First-principles data

| Crystal | Space group | System | Theory | Remark | Energy of formation [eV] |
|---|---|---|---|---|---|
| Au3InSnBi | R3 | neutral antisite indium on the bismuth sublattice (In_Bi), 24-atom supercell, elemental reference states | hybrid DFT (HSE06) | doubtful: it includes the strain energy of another functional's geometry | -0.3 |
| Zr2Ge3SiN8 | Imm2 | neutral germanium vacancy (V_Ge) (4-fold site), 28-atom supercell, elemental reference states | vdW-DF3-opt2 | doubtful: it includes the strain energy of another functional's geometry | 6.5 |
| BaGa2Se2Te2 | Cccm | neutral tellurium vacancy (V_Te), 42-atom supercell, elemental reference states | DFT (r2SCAN) | - | 2.5 |
| In3Al3PAs5 | R3 | neutral P-on-Al antisite (site 2 of 3), 24-atom cell, from the pure elements | hybrid DFT (HSE06) | doubtful: it includes the strain energy of another functional's geometry | 3.0 |